Computed values

According to PET-MAD-S 1.6 (machine-learned potential), ordered InSe0.125S0.875 (Cm, #8) has a modulus of rigidity (Hill average) of 20.38 GPa, an E_VRH of 50.20 GPa, a Γ-point frequency of the computational cell's topmost phonon branch of 334.0 cm^-1, an alloy formation enthalpy from the Pnnm parent compounds InS and InSe of 2.397 meV atom⁻¹, a ν_VRH of 0.232 and a longitudinal wave velocity of the polycrystalline aggregate of 3.396 km/s.

According to PBE+rVV10L, the (110) face of fcc palladium (9.6 Å film) has a calculated VBM–CBM gap of 0.00 eV. In the lab, bulk Pd (Fm-3m) shows a band gap of 0 eV (a metal, no gap).